First-principles data

crystal & space group & system & functional & remark & result \\
\hline
SrSbBiO$_6$ & P312, trigonal & -1.5% axial strain in the [11$\bar{2}$0] direction & r2SCAN0 & - & computed minimum direct energy gap 4.484 eV \\
CsGaC$_2$S$_6$ & R$\bar{3}$, rhombohedral & - & mBJ & - & computed minimum direct energy gap 1.763 eV \\
SnMoS$_2$Se$_2$ & P$\bar{6}$m2, hexagonal & lattice parameters set to TiMoS$_2$Se$_2$ values & HSE06 hybrid DFT & - & computed minimum direct energy gap 1.572 eV \\
MgS & P42/mnm & - & DFT (PBEsol) & - & computed minimum direct energy gap 3.285 eV \\
half-Heusler NbIrSn & - & - & HSE12s & - & computed minimum direct energy gap 1.862 eV \\
CsAcO$_2$ & P6$_3$/mmc, hexagonal & - & DD-r2SCANH & - & computed minimum direct energy gap 5.313 eV \\
TlGaSSe & P6$_3$mc, hexagonal & biaxial ε$_∥$ = +1.2%, (0001) plane & HSE06+D3(BJ) & - & computed minimum direct energy gap 0.773 eV; E$_{strain}$ 3.199 meV/atom; average in-plane stress (σ$_{xx}$ + σ$_{yy}$)/2 (tensile > 0) 1.672 GPa \\
Ca$_3$W$_2$O$_9$ & R$\bar{3}$m, rhombohedral & - & HSE06 hybrid DFT & - & computed minimum direct energy gap 3.886 eV \\
indium orthoarsenate & Cmcm, orthorhombic & - & HSE06 hybrid DFT & - & computed minimum direct energy gap 3.716 eV; reciprocal of the direction-averaged inverse hole effective mass 1.623 mₑ; isotropic shear modulus μ (Hill approximation) 45.52 GPa; Young's modulus (Voigt–Reuss–Hill average) 115.5 GPa; VRH Poisson's ratio 0.268; polycrystalline longitudinal sound velocity 5.207 km s⁻¹ \\
tetragonal scheelite bismuth vanadium tetraoxide & I4$_1$/a, tetragonal & +2% strain along the [001] axis, no transverse cell relaxation & DFT (PBEsol) & - & computed minimum direct energy gap 2.221 eV \\
TeSe$_2$ & C2, monoclinic & -3% axial strain in the [010] direction & TASK & doubtful: the cell may not be fully relaxed & computed minimum direct energy gap 1.621 eV \\
calcium monoaluminate & P2$_1$/m, monoclinic & - & HSE06 hybrid DFT & - & computed minimum direct energy gap 6.925 eV \\